| formula | space group | case | theory | result |
|---|---|---|---|---|
| S2Se2SnZr | P2/m | 2 + 2 superlattice | r2SCAN+D3(BJ) | density ρ 4.855 g/cm³; ⟨d_NN⟩ 2.623 angstrom; a-axis length 6.545 angstrom; b 3.716 angstrom; unit-cell parameter c 12.15 angstrom; angle between the a and c axes of the conventional cell 91.14 ° |
| AgCuIn2S4 | P-4m2 | 1 + 1 superlattice | GGA-PBEsol | density ρ 4.949 g/cm³; ⟨d_NN⟩ 2.408 angstrom; a-axis length 3.945 angstrom; unit-cell parameter c 11.41 angstrom; mean separation ⟨d⟩ between copper and its 4 closest neighbors 2.291 angstrom; mean separation ⟨d⟩ between silver and its 4 closest neighbors 2.497 angstrom |
| AlB2N4Sc | P3m1 | 3 + 3 superlattice | GGA-PBEsol | density ρ 3.454 g/cm³; ⟨d_NN⟩ 1.667 angstrom; a-axis length 2.921 angstrom; unit-cell parameter c 29.19 angstrom; mean separation ⟨d⟩ between aluminum and its 4 closest neighbors 1.839 angstrom; mean separation ⟨d⟩ between scandium and its 4 closest neighbors 1.998 angstrom |
| O6SnSr2Ti | P4/mmm | - | GGA-PBEsol | density ρ 5.766 g/cm³; ⟨d_NN⟩ 2.124 angstrom; a-axis length 3.985 angstrom; unit-cell parameter c 7.939 angstrom; mean separation ⟨d⟩ between strontium and its 12 closest neighbors 2.815 angstrom |
| GeMg4Si | P4/nmm | 2 + 2 superlattice | r²SCAN | density ρ 2.578 g/cm³; ⟨d_NN⟩ 2.744 angstrom; a-axis length 4.485 angstrom; unit-cell parameter c 12.68 angstrom; mean separation ⟨d⟩ between germanium and its 8 closest neighbors 2.749 angstrom; mean separation ⟨d⟩ between silicon and its 8 closest neighbors 2.743 angstrom |
| Pb2Si2CGe3 | Pmm2 | - | r²SCAN | density ρ 6.310 g/cm³; ⟨d_NN⟩ 2.255 angstrom; a-axis length 3.999 angstrom; b 7.105 angstrom; unit-cell parameter c 6.488 angstrom; mean separation ⟨d⟩ between lead and its 2 closest neighbors 2.616 angstrom |
| MoSSeTe2W | P3m1 | 2 + 2 superlattice | rev-vdW-DF2 | density ρ 8.128 g/cm³; ⟨d_NN⟩ 2.573 angstrom; a-axis length 3.382 angstrom; unit-cell parameter c 26.65 angstrom; mean separation ⟨d⟩ between selenium and its 3 closest neighbors 2.548 angstrom; mean separation ⟨d⟩ between sulfur and its 3 closest neighbors 2.444 angstrom |
| Cd2SSe2TeZn2 | P3m1 | 1 + 1 superlattice | GGA-PBEsol | density ρ 5.447 g/cm³; ⟨d_NN⟩ 2.489 angstrom; a-axis length 4.157 angstrom; unit-cell parameter c 13.71 angstrom; mean separation ⟨d⟩ between tellurium and its 4 closest neighbors 2.632 angstrom; mean separation ⟨d⟩ between sulfur and its 4 closest neighbors 2.483 angstrom |
| Al4BaLa | P6/mmm | - | GGA-PBEsol | density ρ 4.072 g/cm³; ⟨d_NN⟩ 2.962 angstrom; a-axis length 4.739 angstrom; unit-cell parameter c 8.057 angstrom; mean separation ⟨d⟩ between aluminum and its 3 closest neighbors 2.736 angstrom |
| AgAuCs2O2 | Amm2 | 2 + 2 superlattice | r²SCAN | density ρ 5.506 g/cm³; ⟨d_NN⟩ 2.353 angstrom; a-axis length 11.37 angstrom; b 5.823 angstrom; unit-cell parameter c 10.98 angstrom; mean separation ⟨d⟩ between gold and its 2 closest neighbors 2.025 angstrom |
| AlBrLiP | P63mc | - | GGA-PBEsol | density ρ 2.492 g/cm³; ⟨d_NN⟩ 2.371 angstrom; a-axis length 4.189 angstrom; unit-cell parameter c 12.70 angstrom; mean separation ⟨d⟩ between bromine and its 4 closest neighbors 2.792 angstrom |
| GeSiTiZr | Pm | 1 + 1 superlattice | GGA-PBE | density ρ 5.864 g/cm³; ⟨d_NN⟩ 2.595 angstrom; a-axis length 5.245 angstrom; b 3.785 angstrom; unit-cell parameter c 6.840 angstrom; angle between the a and c axes of the conventional cell 90.05 ° |